Calculated properties

| Formula | Space group | Case | Method | Remark | Surface formation energy [J m⁻²] |
|---|---|---|---|---|---|
| SrAu2SiSe4 | I222 | (100) surface, 6.6 Å film | SCAN+rVV10 | doubtful: it includes the strain energy of another functional's geometry | 0.43 |
| (110)-oriented Ra2Sn surface | Fm-3m | 9.0 Å thin film | r2SCAN meta-GGA | - | 0.43 |